| Compound | Case | Theory | Remark | log10 of the first-order rate constant in s⁻¹ for reaction of the adsorbed reactant at 25 °C | log10 of the first-order rate constant in s⁻¹ for reaction of the adsorbed reactant at 250 °C | log10 of the first-order rate constant in s⁻¹ for reaction of the adsorbed reactant at 600 °C |
|---|---|---|---|---|---|---|
| silanol-terminated alpha-cristobalite SiO2 (101) surface, 4.9 OH nm⁻², all single silanols | etch step (*O)2SiF2 + HF(g) + HF(g) → (*O)SiF3 + *OH + HF(g) (HF breaking the Si-O back bond, with a second HF as the proton's relay; once the site has reacted with 1 HF), 1.63 nm² slab cell | transition-state theory on RPBE//r2SCAN+rVV10 | r2SCAN+rVV10 missed its lab check on barriers; a higher saddle may lie on the way | -15.4 | -3.9 | 2.2 |